Computed values

β-Sn in #141, mu star: 0.09 by isotropic Eliashberg theory in PBEsol → superconducting Tc within the isotropic approximation to Eliashberg theory 4.1 K, superconducting gap Δ 0.670 meV; vs experimental value: superconducting temperature 3.7 K (β-tin)